Dissolved Ge in TaSi2 (space group P6222) (rich limits set by the pure elements or spontaneous vacancies, ignoring other compounds) was studied in optB86b-vdW on r²SCAN geometries (remark: the same calculation in r2SCAN missed its lab check), where its equilibrium activation energy for diffusion by the Si vacancy mechanism, relative to its most stable site (Ta-rich limit) equals 1.96 eV and its equilibrium Ea for Si-vacancy-assisted diffusion from the ground-state site, Si-rich equals 2.64 eV.

Dissolved Sn in NiSi (space group Pnma) (rich limits set by the pure elements or spontaneous vacancies, ignoring other compounds) was studied in DFT-r2SCAN (remark: this method missed its lab check; this route is in doubt), where its equilibrium activation energy for diffusion by the Si vacancy mechanism, relative to its most stable site (Ni-rich limit) equals 1.85 eV and its equilibrium Ea for Si-vacancy-assisted diffusion from the ground-state site, Si-rich equals 2.79 eV.

Within RPBE on r²SCAN geometries, In impurity in titanium disilicide (space group Fddd, No. 70) (chemical-potential range limited by precipitation of the pure elements or by vacancies forming spontaneously, without other compounds as competing phases) (remark: the same calculation in r2SCAN missed its lab check) is found to have an equilibrium activation energy for diffusion by the Si vacancy mechanism, relative to its most stable site (Ti-rich limit) of 2.03 eV and an equilibrium Ea for Si-vacancy-assisted diffusion from the ground-state site, Si-rich of 2.81 eV.